Simulation summary

[r2SCAN] Fe4GaSb12 (Im-3): centre of gravity of the occupied Sb 5s states with respect to the Fermi energy = -9.29 eV, 5p orbital population per Sb atom (occupied states) = 3.3, centre of gravity of the occupied Sb 5p states with respect to the Fermi energy = -3.10 eV
[r2SCAN+rVV10] La6Bi2SbSe3 (C2/m): centre of gravity of the occupied Bi 6p states with respect to the Fermi energy = -2.24 eV, 5s orbital population per Sb atom (occupied states) = 1.5, centre of gravity of the occupied Sb 5s states with respect to the Fermi energy = -9.22 eV, 5p orbital population per Sb atom (occupied states) = 3.7, centre of gravity of the occupied Sb 5p states with respect to the Fermi energy = -2.39 eV, 4p orbital population per Se atom (occupied states) = 4.5
[r2SCAN+rVV10] Y8ZnAs3Te4 (R-3m): centre of gravity of the occupied As 4p states with respect to the Fermi energy = -3.13 eV, 5s orbital population per Te atom (occupied states) = 1.6, centre of gravity of the occupied Te 5s states with respect to the Fermi energy = -12.35 eV, 5p orbital population per Te atom (occupied states) = 4.6, centre of gravity of the occupied Te 5p states with respect to the Fermi energy = -3.98 eV
[r2SCAN] LuCo3P2 (Pmmn): centre of gravity of the occupied P 3p states with respect to the Fermi energy = -5.31 eV
[r2SCAN] Pu2H2TeSe (P-3m1): centre of gravity of the occupied Te 5s states with respect to the Fermi energy = -11.15 eV, 5p orbital population per Te atom (occupied states) = 4.2, centre of gravity of the occupied Te 5p states with respect to the Fermi energy = -2.62 eV, 4p orbital population per Se atom (occupied states) = 4.3, centre of gravity of the occupied Se 4p states with respect to the Fermi energy = -3.54 eV
[r2SCAN+rVV10] La6As2SeS3 (C2/m): centre of gravity of the occupied As 4p states with respect to the Fermi energy = -2.62 eV, 4p orbital population per Se atom (occupied states) = 4.5, centre of gravity of the occupied Se 4p states with respect to the Fermi energy = -4.28 eV, 3p orbital population per S atom (occupied states) = 4.5, centre of gravity of the occupied S 3p states with respect to the Fermi energy = -4.60 eV
[r2SCAN+rVV10] La6Ge2PSe3 (C2/m): centre of gravity of the occupied Ge 4p states with respect to the Fermi energy = -1.17 eV, 3p orbital population per P atom (occupied states) = 3.8, centre of gravity of the occupied P 3p states with respect to the Fermi energy = -2.42 eV, 4p orbital population per Se atom (occupied states) = 4.5, centre of gravity of the occupied Se 4p states with respect to the Fermi energy = -3.86 eV
[r2SCAN+rVV10] La8P3S5 (R-3m): centre of gravity of the occupied S 3p states with respect to the Fermi energy = -4.47 eV